Computed values

PBEsol predicts that ordered TaMo0.5W0.5SiC3 (#8) has a heat of formation of 0.22 eV atom⁻¹.
r2SCAN+D3(BJ)-ATM gives a neutral interstitial C atom (C_i) in Zr2Ru3In (#123) (supercell size: 24 atoms, reference: pure elements) a formation energy of 0.87 eV.
r2SCAN gives the YPt2GaSi(100) surface (#129) (4.1 Å thin film) a mean density of states in a window of roughly ±0.2 eV centred on E_F of 0.532 states/eV per atom.
PBEsol predicts that the In2GaPSb2(100) surface (#119) (4.4 Å thin film) has a conduction band minimum below the vacuum level of 3.97 eV.
HSE06 predicts that a film, in (10-10) orientation, of Ca2Pd4InSn (ca. 8 Å thick, outermost calcium exchanged for europium) has a mean density of states in a window of roughly ±0.2 eV centred on E_F of 0.407 states/eV per atom, a degree of spin polarisation around E_F of -3.08 % and a largest single-site spin moment (m_max) of 6.977 μ_B.
r2SCAN predicts that the (11-20) surface of C40 VSi2 (P6422) (7.6 Å film) has a γ_surf of 2.31 J/m^2.
HSE06 gives a neutral Be antisite on the Zn site (Be_Zn) (site 2 of 3) in Be2Zn3Se5 (#160) (supercell size: 40 atoms, reference: pure elements) a formation energy of -0.14 eV.
r2SCAN+rVV10 gives Ta2MoSe4Te2 (#156) a mean density of states in a window of roughly ±0.4 eV centred on E_F of 0.567 states/eV per atom.
PBEsol gives Ti2IrGe2 (#12) a computed band gap of 0.00 eV.
MS2 predicts that Br substituting for O in rock-salt SrO (Fm-3m) (1 in 16) (remark: doubtful: the moment doesn't fit the electron count, so bands are partly filled on this k-mesh) has a total spin moment per cell of 0.778 μ_B and a largest single-site spin moment (m_max) of 0.021 μ_B.
SOGGA gives the Ga4NP2Sb(11-20) surface (#156) (7.6 Å thin film) (remark: doubtful: it includes the strain energy of another functional's geometry) a γ_surf of 0.26 J/m^2.
LDA predicts that Ir2Co3 (#139) has a mean density of states in a window of roughly ±0.2 eV centred on E_F of 1.228 states/eV per atom, a degree of spin polarisation around E_F of -24.44 % and a largest single-site spin moment (m_max) of 1.603 μ_B.
r2SCAN gives Li4S3OH4 (#6) a hole effective mass m_h* harmonically averaged over directions of 0.948 m_0.
HSE12s gives the ordered Sr1.5Ca0.5Zn(110) surface (#123) (10.9 Å thin film) (remark: doubtful: it includes the strain energy of another functional's geometry) a γ_surf of 0.47 J/m^2.
PET-OMAD-S+D3(BJ) (machine-learned potential) gives Ga2Te5 (#12) a volume per atom of 28.1 Å^3/atom.
SG4 predicts that LaAuIn5 (P4/mmm) has a mean density of states in a window of roughly ±0.4 eV centred on E_F of 0.454 states/eV per atom.
HISS gives the (001) surface of HfNb6Mo2 (C2/m) (9.3 Å film) a mean density of states in a window of roughly ±0.2 eV centred on E_F of 0.644 states/eV per atom.
M06-2X gives a neutral Cr interstitial (Cr_i) in CsCr5Se8 (#12) (simulation box of 28 atoms) (remark: doubtful) a computed largest E_g near the Fermi energy of 2.475 eV and a computed occupied-unoccupied gap of 2.475 eV.
r2SCAN predicts that the Ca2MgRh2(100) surface (#127) (6.9 Å thin film) has a work function of 2.98 eV.
PET-OMAD-S (machine-learned potential) predicts that Hf5Ru6Sn (Immm) has a heat of formation of -0.73 eV atom⁻¹.
HSE06 gives Li3OsO4 (#12) (remark: not the ground state) a largest single-site spin moment (m_max) of 1.605 μ_B.
HISS predicts that a neutral Y antisite on the Pt site (Y_Pt) (5-fold site) in Y2Pt3CuGe4 (#115) (simulation box of 30 atoms) has a mean density of states in a window of roughly ±0.4 eV centred on E_F of 0.285 states/eV per atom.
OFR2 gives LaYAgZn (#216) a mean density of states in a window of roughly ±0.2 eV centred on E_F of 0.930 states/eV per atom and an average v_F of 3.256 10⁵ m/s.
r2SCAN gives a Co atom occupying a Rh lattice site (Co_Rh) in Nb2Ir9Rh (#123) (1/4 substitution) a mean density of states in a window of roughly ±0.4 eV centred on E_F of 0.706 states/eV per atom, a degree of spin polarisation around E_F of -2.20 %, a total spin moment per cell of 2.76 μ_B and a largest single-site spin moment (m_max) of 2.135 μ_B.
r2SCAN+SOC gives the (100) surface of TiMo2Al2 (P4/mbm) (13.5 Å film) a work function of 4.21 eV.
r2SCAN+D3(BJ) predicts that the Nb4AlC2As(11-20) surface (#187) (6.4 Å thin film) has a mean density of states in a window of roughly ±0.2 eV centred on E_F of 0.595 states/eV per atom.
r2SCAN predicts that YCu3Al2 (#191) has a mean density of states in a window of roughly ±0.4 eV centred on E_F of 0.421 states/eV per atom.
r2SCAN predicts that P substituting for O (site 9 of 9) in Ba2V3O9 (P21) (1 in 18) has an a-axis length of 8.567 angstrom, a lattice parameter b of 6.083 angstrom, a lattice constant c of 9.497 angstrom, an average distance from the impurity site to the 2 nearest atoms of 2.269 angstrom and a relative variation of the volume per atom of 6.902 %.
r2SCAN predicts that the (001) surface of V2Ni3 (Cmcm) (4.1 Å film) has a magnetization M of 0.48 μB per atom.
PBEsol+DMFT gives the MnFe(11-20) surface (#187) (6.1 Å thin film) a largest paramagnetic-state d-shell local moment at long times of 3.191 μ_B and an instantaneous d-shell moment (maximum over sites) of 3.451 μ_B.
PBEsol predicts that Mg2Sn2GeO8 (#5) has a mixing enthalpy with respect to C2/m Mg2Ge3O8 and C2/m Mg2Sn3O8 of 15.94 meV/atom.
BEEF-vdW predicts that Nb2VSe4 (#12) (remark: not the ground state) has a magnetization M of 0.31 μB per atom.